Calculated properties

With r2SCAN on HSE06 geometries, we obtain for a La_Hf-W_Hf pair in baddeleyite-type HfO₂ (charge -1, spin 1, about C1 symmetry, nucleus: O with 1 W at 2.00 Å, 1 Hf at 2.03 Å and 1 La at 2.41 Å, 2.0 Å from the atom with the most spin) (remark: in a test radical the isotropic part was over 25% off the all-electron value) a ¹⁷O isotropic hyperfine coupling constant of -3.28 MHz and an axial component of the ¹⁷O hyperfine tensor, (A∥ − A_iso)/2 of -2.41 MHz.